First-principles data

According to PBEsol, neutral antisite Mg on the Y sublattice in D019 Mg3Y (24-atom cell, Y-rich) has a formation energy of 0.82 eV.
At the r²SCAN level, the (110) surface of AgCuAu2Sn2 in Cmme (5.3 Å film) shows a mean distance to the nearest neighbour of 2.659 Å, a distance between the film's outermost nuclei of 3.095 Å and a shortest distance between two atoms of 2.528 Å.